Computed values

At the r²SCAN level, SrMg$_2$AuAg (space group Fmm2, no. 42) shows a lattice constant a of 6.237 Å, a lattice constant b of 6.246 Å, a lattice constant c of 12.45 Å, a density of 6.040 g/cm³, a mean distance to the nearest neighbour of 2.897 Å and a mean distance from Sr to its 16 nearest neighbours of 3.618 Å.
At the r²SCAN level, BaB2SnO6 (space group R-3) shows a lattice constant a of 5.040 Å, a lattice constant c of 17.62 Å, a density of 4.803 g/cm³, a mean distance to the nearest neighbour of 1.578 Å and a mean distance from B to its 3 nearest neighbours of 1.376 Å.
At the HSE06 level, AlPbO$_3$ (space group P-31m, no. 162) shows a lattice constant a of 5.042 Å, a lattice constant c of 6.680 Å, a density of 6.373 g/cm³, a mean distance to the nearest neighbour of 1.932 Å, a shortest distance from Pb to its first shell of neighbours of 2.065 Å and a longest distance from Pb to its first shell of neighbours of 2.065 Å.
At the r²SCAN level, AsP$_3$ (space group R3, no. 146) shows a lattice constant a of 7.915 Å, a lattice constant c of 4.550 Å, a density of 3.387 g/cm³ and a mean distance to the nearest neighbour of 2.260 Å.